Computed values

A Ga–N defect pair ($\mathrm{Ga_{Zn}}$–$\mathrm{N_{O}}$) in wurtzite ZnO (charge +1, spin 1/2, about Cs symmetry, nucleus: Zn with 3 O at 1.96 to 1.99 Å and 1 N at 2.00 Å, 2.0 Å from the atom with the most spin, mean of 2 alike) was studied in HSE (remark: the isotropic part lacks core polarization), where its ⁶⁷Zn principal hyperfine coupling constant (smallest in magnitude) equals -10.2 MHz, its intermediate-magnitude principal value of the ⁶⁷Zn hyperfine tensor equals -15.9 MHz and its ⁶⁷Zn principal hyperfine coupling constant (largest in magnitude) equals -21.4 MHz.